Simulation summary

r2SCAN with HSE06's shift gives amorphous Si36Ge6Sb6Te52 (remark: a learned potential made the glass) a RI at 1550 nm of 3.500.